First-principles data

## amorphous Ga-Zn oxide (Ga:Zn = 1:5), O atom (bonded to 1 Ga and 3 Zn; 2.74 Å from the defect) at an O vacancy holding one H (charge +1; as H on metal; the missing O was bonded to 2 Ga and 1 Zn; nearest metals Ga at 1.7 Å, Zn at 2.0 Å, Ga at 2.9 Å, Zn at 3.1 Å and Ga at 3.4 Å)
HSE06 on r2SCAN geometries results
remark: such values missed their lab check; a learned potential made the glass
¹⁷O quadrupolar coupling constant C_Q: 2.66 MHz